{"formula": "Ca3BN3(110) surface", "sg": "P4/mmm, #123", "case": "10.1 Å film", "xc": "PET-OMat-S (machine-learned potential)", "surface energy [J/m²]": 0.57}
{"formula": "rutile (TiO2)", "case": "(110) surface plane, 9.7 Å film", "experimental value": "TiO2 (rutile, P42/mnm): mean surface energy = 2.2 J/m² (calorimetry)", "xc": "PBE+U", "remark": "doubtful: it includes the strain energy of another functional's geometry", "surface energy [J/m²]": 0.92}
{"formula": "FeNiB2", "sg": "Pmc21", "case": "(010) surface, 3.9 Å film", "xc": "r2SCAN", "remark": "doubtful: it includes the strain energy of another functional's geometry", "surface energy [J/m²]": 2.87}
{"formula": "C7Si(11-20) surface", "sg": "P3m1, #156", "case": "6.6 Å film", "xc": "Tersoff (force field)", "surface energy [J/m²]": 0.70}
{"formula": "Ti4SiPd(11-20) surface", "sg": "P-6m2, #187", "case": "9.0 Å film", "xc": "PBE", "surface energy [J/m²]": 1.86}
{"formula": "Mg2SrN2(11-20) surface", "sg": "P-3m1, #164", "case": "7.3 Å film", "xc": "PBE+D3(BJ)", "remark": "doubtful: it includes the strain energy of another functional's geometry", "surface energy [J/m²]": 1.81}
{"formula": "AlTi(11-20) surface", "sg": "P-6m2, #187", "case": "5.7 Å film", "xc": "MEAM (force field)", "surface energy [J/m²]": 1.80}
{"formula": "W2MoGeSi5", "sg": "Cm", "case": "(010) surface, 4.6 Å film", "xc": "PET-OMat-S (machine-learned potential)", "surface energy [J/m²]": 1.89}
{"formula": "ThB12(001) surface", "sg": "Fm-3m, #225", "case": "7.6 Å film", "xc": "r2SCAN+SOC", "surface energy [J/m²]": 3.66}
{"formula": "ordered TaAs0.5P0.5(010) surface", "sg": "Imm2, #44", "case": "6.8 Å film", "xc": "LDA", "remark": "doubtful: it includes the strain energy of another functional's geometry", "surface energy [J/m²]": 2.94}
{"formula": "zinc-blende ZnO(110) surface", "case": "9.7 Å film", "xc": "r2SCAN", "remark": "doubtful: it includes the strain energy of another functional's geometry", "surface energy [J/m²]": 1.17}
{"formula": "GaAl4P4As", "sg": "R3m", "case": "(11-20) surface, 5.8 Å film", "xc": "SCAN", "remark": "doubtful: it includes the strain energy of another functional's geometry", "surface energy [J/m²]": 1.05}